Simulation summary

Calculations on CNSi$_{2}$Zr$_{4}$ [P$\bar{3}$m1] (-1.5% biaxial strain in the (0001) plane) with MS0 yield a volume per atom of 15.5 A^3/atom.
Calculations on PtSnSeS2 [C2/m] with rev-vdW-DF2 yield a volume per atom of 25.0 A^3/atom.